{"formula": "reduced-density amorphous InGaZnO4 (ρ = 5.53 g cm⁻³)", "case": "In atom (with a share of the trapped electrons; neighbours O at 2.15, 2.16, 2.21 and 2.23 Å; nearest metal In at 2.89 Å; 2.04 Å from the defect) at an O vacancy (charge 0; the missing O was bonded to 2 In and 1 Ga; nearest metals In at 1.9 Å, In at 2.0 Å, Ga at 2.9 Å, Zn at 3.9 Å and Zn at 4.0 Å)", "xc": "r2SCAN ΔSCF", "remark": "not checked against measurements; a learned potential made the glass", "In 3d core-level binding energy shift relative to the In average in the defect-free film [eV]": -0.29}
{"formula": "amorphous indium zinc oxide with an atomic In:Zn ratio of 1:1", "case": "In atom (with a share of the trapped electrons; neighbours O at 2.17, 2.20, 2.21, 2.21 and 2.37 Å; nearest metal In at 2.87 Å; 4.89 Å from the defect) at interstitial H (charge -1; as a hydroxyl; nearest metals Zn at 2.5 Å, Zn at 2.6 Å, Zn at 2.7 Å, In at 2.8 Å and Zn at 3.0 Å)", "xc": "HSE06 ΔSCF on r2SCAN geometries", "remark": "not checked against measurements; a learned potential made the glass; it may ionize in a larger cell; metals trap two of the electrons, and in HSE06 such forms are almost never as stable as charge +1; includes a lasting rearrangement of the glass; without the cell's charged background, about 0.2 eV higher per unit of positive charge", "In 3d core-level binding energy shift relative to the In average in the defect-free film [eV]": -0.92}
{"formula": "non-crystalline In–Ga–Zn oxide with [In]:[Ga]:[Zn] = 3:2:1", "case": "In atom (with a share of the trapped electrons; neighbours O at 2.13, 2.23, 2.26 and 2.34 Å; nearest metal In at 2.85 Å; 2.78 Å from the defect) at interstitial H (charge -1; as a hydroxyl; nearest metals Zn at 2.6 Å, Ga at 2.6 Å, In at 2.8 Å, Ga at 2.9 Å and Zn at 3.3 Å)", "xc": "LAK ΔSCF on r2SCAN geometries", "remark": "not checked against measurements; a learned potential made the glass; metals trap two of the electrons, and in HSE06 such forms are almost never as stable as charge +1; includes a lasting rearrangement of the glass; without the cell's charged background, about 0.2 eV higher per unit of positive charge", "In 3d core-level binding energy shift relative to the In average in the defect-free film [eV]": -0.40}
{"formula": "non-crystalline In–Ga–Zn oxide with [In]:[Ga]:[Zn] = 2:1:2", "case": "nearest metal to an H on metal at an O vacancy holding two H (charge 0)", "xc": "LAK ΔSCF on r2SCAN geometries", "remark": "not checked against measurements; a learned potential made the glass; some sites include a lasting rearrangement of the glass", "In 3d BE shift vs. the defect-free film's In mean (average of 4 In sites) [eV]": -0.17, "min. ΔBE(In 3d) (4 In sites, vs. mean In BE of the defect-free film) [eV]": -0.39, "In 3d core-level shift (CLS) from the mean In 3d BE of the defect-free film, maximum across the 4 sites that are In [eV]": -0.06, "In 3d ΔBE spread (1σ over the 4 selected sites that are In) [eV]": 0.15}
{"formula": "non-crystalline In–Ga–Zn oxide with [In]:[Ga]:[Zn] = 2:1:1", "case": "random atom, free of defects", "xc": "LAK ΔSCF on r2SCAN geometries", "remark": "not checked against measurements; a learned potential made the glass", "In 3d BE shift vs. the defect-free film's In mean (average of 14 sites) [eV]": 0.01, "In 3d chemical shift with respect to the average In 3d binding energy in the defect-free film, lowest of 14 sites [eV]": -0.35, "ΔBE(In 3d) relative to the In mean in the defect-free film (max of 14 sites) [eV]": 0.73, "1-standard-deviation spread of the In 3d XPS chemical shift over 14 sites [eV]": 0.29, "In 3d XPS binding-energy shift from the element's average in the defect-free film (mean over the 6 sites 5-fold coordinated by O) [eV]": 0.10, "In 3d XPS binding-energy shift from the element's average in the defect-free film (mean over the 8 sites 6-fold coordinated by O) [eV]": -0.06}
{"formula": "amorphous Al2O3 on amorphous In3GaZn2O8", "case": "In atom (bonded to 5 O at 2.06 to 2.27 Å; 3.3 Å from the defect's centre; 6.6 Å into the amorphous In3GaZn2O8 from the interface) at an O vacancy with added 2 H (charge +2; 6.0 Å into the amorphous In3GaZn2O8 from the interface) in a stack", "xc": "HSE06 ΔSCF", "remark": "atoms' shifts narrowly missed their lab check; one small model of the interface; includes a wider rearrangement of the stack; the passivant doesn't stay bonded at the defect", "core-level shift (CLS) of In 3d from its mean binding energy inside the pristine (defect-free) amorphous In3GaZn2O8 [eV]": 0.89}
{"formula": "amorphous In-Ga oxide (In:Ga = 1:1)", "case": "In atom (with a share of the trapped electrons; neighbours O at 2.12, 2.14 and 2.16 Å; H at 2.11 Å; nearest metal In at 2.83 Å; 2.11 Å from the defect) at an O vacancy holding one H (charge -1; as H on metal; the missing O was bonded to 2 In and 1 Ga; nearest metals Ga at 1.7 Å, In at 2.3 Å, In at 2.4 Å, Ga at 3.1 Å and In at 3.2 Å)", "xc": "r2SCAN ΔSCF", "remark": "not checked against measurements; a learned potential made the glass; metals trap two of the electrons, and in HSE06 such forms are almost never as stable as charge +1; without the cell's charged background, about 0.2 eV higher per unit of positive charge", "In 3d core-level binding energy shift relative to the In average in the defect-free film [eV]": -0.15}
{"formula": "non-crystalline In–Ga–Zn oxide with [In]:[Ga]:[Zn] = 2:3:1", "case": "In atom (neighbours O at 2.10, 2.11, 2.17, 2.18, 2.22 and 2.49 Å; nearest metal Ga at 2.99 Å), quenched structure 1, no defects", "xc": "r2SCAN ΔSCF", "remark": "not checked against measurements; a learned potential made the glass", "In 3d core-level binding energy shift relative to the In average in the defect-free film [eV]": 0.14}
{"formula": "non-crystalline In–Ga–Zn oxide with [In]:[Ga]:[Zn] = 5:1:3", "case": "In atom (with a share of the trapped electrons; neighbours O at 2.18, 2.19, 2.28, 2.31 and 2.52 Å; nearest metal In at 2.91 Å; 1.89 Å from the defect) at an O vacancy holding one H (charge -1; as H on metal; the missing O was bonded to 2 In, 1 Ga and 1 Zn; nearest metals In at 1.8 Å, In at 1.9 Å, In at 2.7 Å, In at 3.3 Å and Ga at 3.6 Å)", "xc": "HSE06 ΔSCF on r2SCAN geometries", "remark": "not checked against measurements; a learned potential made the glass; it may ionize in a larger cell; metals trap two of the electrons, and in HSE06 such forms are almost never as stable as charge +1; without the cell's charged background, about 0.2 eV higher per unit of positive charge", "In 3d core-level binding energy shift relative to the In average in the defect-free film [eV]": -0.44}
{"formula": "amorphous In2O3", "case": "In atom (neighbours O at 2.04, 2.06, 2.09 and 2.10 Å; nearest metal In at 3.29 Å; 2.84 Å from the defect) at interstitial H (charge +1; as a hydroxyl; nearest metals In at 2.7 Å, In at 2.8 Å, In at 3.1 Å, In at 3.2 Å and In at 3.2 Å)", "xc": "r2SCAN ΔSCF", "remark": "not checked against measurements; a learned potential made the glass; includes a lasting rearrangement of the glass; without the cell's charged background, about 0.2 eV higher per unit of positive charge", "In 3d core-level binding energy shift relative to the In average in the defect-free film [eV]": 0.86}
{"formula": "amorphous indium gallium oxide with an atomic In:Ga ratio of 3:1", "case": "In atom (neighbours O at 2.07, 2.14, 2.20, 2.21 and 2.27 Å; H at 1.83 Å; nearest metal In at 3.04 Å; 1.83 Å from the defect) at an O vacancy holding two H (charge 0; as two H on metals; the missing O was bonded to 3 In; nearest metals In at 1.9 Å, In at 2.1 Å, In at 2.1 Å, In at 3.7 Å and In at 3.7 Å)", "xc": "LAK ΔSCF on r2SCAN geometries", "remark": "not checked against measurements; a learned potential made the glass", "In 3d core-level binding energy shift relative to the In average in the defect-free film [eV]": -0.39}
{"formula": "amorphous In-Ga oxide (In:Ga = 2:1)", "case": "In atom (neighbours O at 2.12, 2.13, 2.18, 2.22 and 2.28 Å; H at 1.95 Å; nearest metal Ga at 2.95 Å; 1.95 Å from the defect) at an O vacancy holding two H (charge 0; as two H on metals; the missing O was bonded to 4 In; nearest metals In at 2.1 Å, In at 2.2 Å, In at 2.6 Å, In at 2.6 Å and In at 3.5 Å)", "xc": "HSE06 ΔSCF on r2SCAN geometries", "remark": "not checked against measurements; a learned potential made the glass", "In 3d core-level binding energy shift relative to the In average in the defect-free film [eV]": 0.18}
{"formula": "non-crystalline In–Ga–Zn oxide with [In]:[Ga]:[Zn] = 4:2:3", "case": "In atom (neighbours O at 2.08, 2.11, 2.14, 2.14 and 2.24 Å; nearest metal In at 3.19 Å), quenched structure 3, no defects", "xc": "HSE06 ΔSCF on r2SCAN geometries", "remark": "not checked against measurements; a learned potential made the glass", "In 3d core-level binding energy shift relative to the In average in the defect-free film [eV]": 0.01}
{"formula": "amorphous indium zinc oxide with an atomic In:Zn ratio of 5:1", "case": "In atom (with a share of the trapped electrons; neighbours O at 2.12, 2.15, 2.22 and 2.23 Å; nearest metal In at 3.11 Å; 2.85 Å from the defect) at interstitial H (charge -1; as a hydroxyl; nearest metals In at 2.6 Å, In at 2.7 Å, In at 2.8 Å, In at 2.9 Å and In at 2.9 Å)", "xc": "LAK ΔSCF on r2SCAN geometries", "remark": "not checked against measurements; a learned potential made the glass; it may ionize in a larger cell; metals trap two of the electrons, and in HSE06 such forms are almost never as stable as charge +1; includes a lasting rearrangement of the glass; without the cell's charged background, about 0.2 eV higher per unit of positive charge", "In 3d core-level binding energy shift relative to the In average in the defect-free film [eV]": -0.70}
{"formula": "amorphous In-Ga-Zn oxide (In:Ga:Zn = 1:3:2)", "case": "In atom (with a share of the trapped electrons; neighbours O at 2.07, 2.17 and 2.24 Å; nearest metal In at 2.91 Å; 1.82 Å from the defect) at an O vacancy (charge 0; the missing O was bonded to 2 In, 1 Ga and 1 Zn; nearest metals In at 1.8 Å, In at 1.9 Å, Ga at 2.2 Å, Zn at 2.5 Å and Ga at 3.6 Å)", "xc": "LAK ΔSCF on r2SCAN geometries", "remark": "not checked against measurements; a learned potential made the glass", "In 3d core-level binding energy shift relative to the In average in the defect-free film [eV]": -0.39}
{"formula": "amorphous In-Ga-Zn oxide (In:Ga:Zn = 4:1:1)", "case": "In atom (neighbours O at 2.09, 2.14, 2.23, 2.28 and 2.29 Å; H at 2.02 Å; nearest metal Zn at 3.14 Å; 2.02 Å from the defect) at an O vacancy holding one H (charge +1; as H on metal; the missing O was bonded to 3 In and 1 Ga; nearest metals In at 2.2 Å, In at 2.2 Å, In at 2.3 Å, Ga at 2.4 Å and In at 3.1 Å)", "xc": "LAK ΔSCF on r2SCAN geometries", "remark": "not checked against measurements; a learned potential made the glass; without the cell's charged background, about 0.2 eV higher per unit of positive charge", "In 3d core-level binding energy shift relative to the In average in the defect-free film [eV]": 0.15}
{"formula": "non-crystalline In–Ga–Zn oxide with [In]:[Ga]:[Zn] = 1:1:2", "case": "In atom (with a share of the trapped electrons; neighbours O at 2.14, 2.27, 2.31 and 2.50 Å; nearest metal In at 2.93 Å; 2.01 Å from the defect) at an O vacancy (charge 0; the missing O was bonded to 2 In and 1 Ga; nearest metals In at 2.0 Å, In at 2.4 Å, Ga at 2.6 Å, Zn at 3.1 Å and In at 3.8 Å)", "xc": "LAK ΔSCF on r2SCAN geometries", "remark": "not checked against measurements; a learned potential made the glass", "In 3d core-level binding energy shift relative to the In average in the defect-free film [eV]": -0.39}
{"formula": "non-crystalline In–Ga–Zn oxide with [In]:[Ga]:[Zn] = 2:2:1", "case": "In atom (with a share of the trapped electrons; neighbours O at 2.13, 2.15, 2.16 and 2.44 Å; nearest metal Ga at 2.69 Å; 3.5 Å from the defect) at interstitial H (charge -1; as a hydroxyl; nearest metals Zn at 2.5 Å, In at 2.6 Å, In at 2.6 Å, Zn at 2.9 Å and Ga at 3.0 Å)", "xc": "HSE06 ΔSCF on r2SCAN geometries", "remark": "not checked against measurements; a learned potential made the glass; metals trap two of the electrons, and in HSE06 such forms are almost never as stable as charge +1; includes a lasting rearrangement of the glass; without the cell's charged background, about 0.2 eV higher per unit of positive charge", "In 3d core-level binding energy shift relative to the In average in the defect-free film [eV]": -0.45}
{"formula": "non-crystalline In–Ga–Zn oxide with [In]:[Ga]:[Zn] = 10:1:1", "case": "In atom (with a share of the trapped electrons; neighbours O at 2.08, 2.17, 2.19 and 2.20 Å; nearest metal In at 2.92 Å; 2.45 Å from the defect) at an O vacancy holding one H (charge -1; as H on metal; the missing O was bonded to 4 In; nearest metals In at 2.2 Å, In at 2.4 Å, In at 2.5 Å, In at 2.6 Å and In at 2.6 Å)", "xc": "HSE06 ΔSCF on r2SCAN geometries", "remark": "not checked against measurements; a learned potential made the glass; it may ionize in a larger cell; metals trap two of the electrons, and in HSE06 such forms are almost never as stable as charge +1; without the cell's charged background, about 0.2 eV higher per unit of positive charge", "In 3d core-level binding energy shift relative to the In average in the defect-free film [eV]": -0.32}
{"formula": "indium phosphide (InP)", "case": "phosphorus vacancy, charge -1, atom: In with 4 P at 2.55 to 2.58 Å, 5.0 Å from the defect", "xc": "PBEsol ΔSCF on r2SCAN geometries", "remark": "such values missed their lab check, which had only other elements; one k-point can split like atoms by about 0.3 eV", "change in indium 3d binding energy from its perfect-crystal value [eV]": -0.29}
{"formula": "all-amorphous HfO2-on-InGaZn4O7 stack", "case": "In atom (bonded to 6 O at 2.12 to 2.41 Å; 6.0 Å into the amorphous InGaZn4O7 from the interface) in a stack", "xc": "r2SCAN ΔSCF on HSE06 geometries", "remark": "atoms' shifts narrowly missed their lab check; one small model of the interface", "ΔBE(In 3d) vs. the amorphous InGaZn4O7 interior mean [eV]": 0.24}
{"formula": "amorphous indium gallium oxide with an atomic In:Ga ratio of 1:2", "case": "In atom (with a share of the trapped electrons; neighbours O at 2.11, 2.17, 2.19, 2.24 and 2.27 Å; nearest metal In at 2.75 Å; 6.0 Å from the defect) at an O vacancy holding one H (charge -1; as H on metal; the missing O was bonded to 4 Ga; nearest metals Ga at 1.7 Å, Ga at 2.0 Å, Ga at 2.2 Å, Ga at 2.2 Å and Ga at 3.3 Å)", "xc": "HSE06 ΔSCF on r2SCAN geometries", "remark": "not checked against measurements; a learned potential made the glass; it may ionize in a larger cell; metals trap two of the electrons, and in HSE06 such forms are almost never as stable as charge +1; without the cell's charged background, about 0.2 eV higher per unit of positive charge", "In 3d core-level binding energy shift relative to the In average in the defect-free film [eV]": -1.10}